Calculated properties

| Crystal | Symmetry | System | Theory | Remark | Result |
|---|---|---|---|---|---|
| bixbyite indium oxide | - | point defect Ir<sub>In</sub>, charge +1, spin 1/2, on the In site with 6 O at a mean 2.18 Å, about Ci symmetry, nucleus: Ir with 6 O at 2.00 to 2.06 Å, part of the defect and with the most spin | r²SCAN on HSE06 geometries | - | spin density integrated over the atom's Voronoi cell 0.685 electrons |
| zinc-blende gallium arsenide | #216 | S<sub>As</sub>–Vac<sub>Ga</sub> center, charge -1, spin 1/2, about Cs symmetry, nucleus: Ga with 4 As at 2.46 to 2.50 Å, 2.47 Å from the atom with the most spin, mean of 2 alike | PBEsol on HSE06 geometries | - | spin density integrated over the atom's Voronoi cell 0.030 electrons |
| diamond cubic Si | Fd-3m | C on Si's site next to In on Si's site, charge 0, spin 1/2, about Cs symmetry, nucleus: Si with 4 Si at 2.34 to 2.36 Å, 2.34 Å from the atom with the most spin, mean of 2 alike | HSE | the cell is far too small for this state | spin density integrated over the atom's Voronoi cell 0.030 electrons; p-orbital spin population in the atom's PAW sphere 0.012 electrons; N<sub>d</sub>↑ − N<sub>d</sub>↓ in the atom's PAW sphere 0.002 electrons |
| rutile tin dioxide | #136 | Sb<sub>Sn</sub>–Zn<sub>Sn</sub> center, charge +1, spin 1, about C1 symmetry, nucleus: Sn with 6 O at 2.00 to 2.14 Å, 2.14 Å from the atom with the most spin | HSE | - | spin density integrated over the atom's Voronoi cell -0.006 electrons; integrated s spin density inside the atomic PAW sphere -0.004 electrons; p-orbital spin population in the atom's PAW sphere -0.007 electrons; N<sub>d</sub>↑ − N<sub>d</sub>↓ in the atom's PAW sphere -0.002 electrons; N<sub>f</sub>↑ − N<sub>f</sub>↓ in the atom's PAW sphere 0.001 electrons |
| o-hafnium oxide | #29 | point defect W<sub>Hf</sub>, charge +1, spin 1/2, about C1 symmetry, nucleus: Hf with 7 O at 2.03 to 2.30 Å, 3.93 Å from the atom with the most spin | PBEsol on HSE06 geometries | the electron may be partly the host's own | spin density integrated over the atom's Voronoi cell 0.007 electrons |
| HZO | #7 | W<sub>Hf</sub>–O<sub>i</sub> center, polar orthorhombic phase, Hf and Zr in alternate (001) planes, charge +1, spin 1/2, about C1 symmetry, nucleus: Hf with 7 O at 2.02 to 2.25 Å, 3.14 Å from the atom with the most spin | DD-PBE0 on HSE06 geometries | this charge is never the stable one | spin density integrated over the atom's Voronoi cell -0.004 electrons |
| 4H-silicon carbide | #186 | point defect Au<sub>Si</sub>, 4H polytype, charge 0, spin 3/2, on the hexagonal site of Si, about C3v symmetry, nucleus: C with 4 Si at 1.87 to 1.89 Å, 4.77 Å from the atom with the most spin, mean of 6 alike | r²SCAN on HSE06 geometries | - | spin density integrated over the atom's Voronoi cell 0.042 electrons |
| monoclinic zirconia | - | Cl<sub>O</sub>–Vac<sub>O</sub> center, charge 0, spin 1/2, on the O site with 3 Zr at a mean 2.09 Å and the O site with 3 Zr at a mean 2.09 Å, about C1 symmetry, nucleus: Zr with 5 O at 2.11 to 2.34 Å and 1 Cl at 2.42 Å, with the most spin | PBEsol on HSE06 geometries | - | spin density integrated over the atom's Voronoi cell 0.376 electrons |
| hexagonal gallium nitride | - | point defect Mo<sub>i</sub>, charge +1, spin 1/2, about C3v symmetry, nucleus: Ga with 4 N at 1.93 to 1.95 Å, 3.78 Å from the atom with the most spin, mean of 3 alike | r²SCAN on HSE06 geometries | - | spin density integrated over the atom's Voronoi cell 0.003 electrons |
| wurtzite aluminum nitride | #186 | Zr<sub>Al</sub>–Vac<sub>Al</sub> center, charge -1, spin 1/2, about C1 symmetry, nucleus: Al with 4 N at 1.87 to 1.90 Å, 1.87 Å from the atom with the most spin | HSE | - | spin density integrated over the atom's Voronoi cell 0.000 electrons; integrated s spin density inside the atomic PAW sphere -0.003 electrons; p-orbital spin population in the atom's PAW sphere -0.005 electrons; N<sub>d</sub>↑ − N<sub>d</sub>↓ in the atom's PAW sphere 0.004 electrons |
| diamond (carbon) | - | Mg<sub>C</sub>–O<sub>C</sub> center, charge +1, spin 3/2, about Cs symmetry, nucleus: C with 4 C at 1.53 to 1.55 Å, 2.33 Å from the atom with the most spin, mean of 2 alike | r²SCAN on HSE06 geometries | the ground state is unsure | spin density integrated over the atom's Voronoi cell 0.044 electrons |
| zinc-blende InP | F-43m | Au on In's site, charge +1, spin 3/2, about Td symmetry, nucleus: Au with 4 P at 2.45 to 2.46 Å, part of the defect and with the most spin | r²SCAN on HSE06 geometries | the ground state is unsure | spin density integrated over the atom's Voronoi cell 0.436 electrons |
| anatase titanium dioxide | #141 | point defect Mn<sub>Ti</sub>, charge -2, spin 5/2, about D2d symmetry, nucleus: Mn with 6 O at 2.05 to 2.19 Å, part of the defect and with the most spin | HSE | - | spin density integrated over the atom's Voronoi cell 4.530 electrons; integrated s spin density inside the atomic PAW sphere 0.018 electrons; p-orbital spin population in the atom's PAW sphere 0.024 electrons; N<sub>d</sub>↑ − N<sub>d</sub>↓ in the atom's PAW sphere 4.448 electrons |
| disilicon dinitride oxide | #36 | C<sub>N</sub>–C<sub>N</sub> center, charge -1, spin 1/2, about C1 symmetry, nucleus: Si with 1 O at 1.64 Å, 2 N at 1.74 to 1.75 Å and 1 C at 1.76 Å, 4.47 Å from the atom with the most spin | DD-PBE0 on HSE06 geometries | - | spin density integrated over the atom's Voronoi cell 0.016 electrons |
| β-gallium oxide | #12 | C<sub>O</sub>–Li<sub>i</sub> center, charge 0, spin 1/2, on the O site with 4 Ga at a mean 2.01 Å, about C1 symmetry, nucleus: C with 4 Ga at 1.92 to 2.23 Å and 1 Li at 2.17 Å, part of the defect and with the most spin | r²SCAN on HSE06 geometries | this charge is never the stable one | spin density integrated over the atom's Voronoi cell 0.673 electrons |
| germanium-I | - | point defect W<sub>Ge</sub>, at the measured lattice, charge -1, spin 1/2, about D2d symmetry, nucleus: Ge with 4 Ge at 2.45 Å, 4.01 Å from the atom with the most spin, mean of 4 alike | DD-PBE0 on HSE06 geometries | - | spin density integrated over the atom's Voronoi cell 0.019 electrons |
| beta-Si3N4 | P63/m | Hf on Si's site next to Hf on Si's site, charge -1, spin 1/2, about C1 symmetry, nucleus: Si with 4 N at 1.67 to 1.77 Å, 3.07 Å from the atom with the most spin | r²SCAN on HSE06 geometries | - | spin density integrated over the atom's Voronoi cell 0.009 electrons |
| α-quartz germanium dioxide | - | Al<sub>Ge</sub>–Y<sub>Ge</sub> center, charge -1, spin 1/2, about C1 symmetry, nucleus: Y with 4 O at 2.07 to 2.22 Å, part of the defect, 2.22 Å from the atom with the most spin | HSE | - | spin density integrated over the atom's Voronoi cell -0.002 electrons; integrated s spin density inside the atomic PAW sphere -0.002 electrons; p-orbital spin population in the atom's PAW sphere 0.001 electrons; N<sub>d</sub>↑ − N<sub>d</sub>↓ in the atom's PAW sphere -0.007 electrons; N<sub>f</sub>↑ − N<sub>f</sub>↓ in the atom's PAW sphere 0.001 electrons |
| alpha-alumina | #167 | Y<sub>Al</sub>–Zn<sub>Al</sub> center, charge 0, spin 1/2, about C1 symmetry, nucleus: Y with 8 O at 2.07 to 3.04 Å, part of the defect, 4.19 Å from the atom with the most spin | DD-PBE0 on HSE06 geometries | - | spin density integrated over the atom's Voronoi cell 0.006 electrons |
| cubic yttrium oxide | - | point defect Sb<sub>Y</sub>, charge +1, spin 1/2, on the Y site with 6 O at a mean 2.28 Å, about C3 symmetry, nucleus: Y with 6 O at 2.24 to 2.33 Å, 4.01 Å from the atom with the most spin, mean of 3 alike | DD-PBE0 on HSE06 geometries | this charge is never the stable one | spin density integrated over the atom's Voronoi cell 0.003 electrons |
| zinc-blende SiGe | #216 | Sn<sub>Ge</sub>–Vac<sub>Si</sub> center, an ordered alloy, charge 0, spin 1, about C3v symmetry, nucleus: Ge with 3 Si at 2.40 to 2.45 Å, with the most spin, mean of 3 alike | r²SCAN on HSE06 geometries | the ground state is unsure; probably depends on the cell's size | spin density integrated over the atom's Voronoi cell 0.238 electrons |